Computed values

At the r²SCAN level, Si segregated to the coincidence interface between Mo(110) and TiN(001) (one solute per 0.84 nm² of interface, lattice-matched at 12:10 surface cells with a 26.2° twist, mismatch strain of -1.9% and -4.1% taken up by TiN) (remark: not checked against measurements; an idealized interface, with no sites tried inside the TiN) shows a segregation energy from a substitutional site in bulk Mo (negative if bound) (most stable site) of -1.51 eV.
At the r²SCAN level, Al at the Σ17 (530)[001] symmetric tilt grain boundary in bcc Mo (substituting for Mo 0.5 Å from the boundary plane, one solute atom per 0.87 nm²) (remark: this method missed its lab check) shows a segregation energy from a substitutional site in bulk Mo (negative if bound) of -0.16 eV.
According to r²SCAN, W segregant at the coincidence interface between Mo(110) and β-Si3N4(0001) (solute occupying the most open Mo site, one per 1.05 nm², surface cells matched 15:2, rotated by 19.5°, Si3N4 strained 3.6% and 1.5%) (remark: not checked against measurements; an idealized interface, with no sites tried inside the Si3N4) has a segregation energy from a substitutional site in bulk Mo (negative if bound) of 0.31 eV.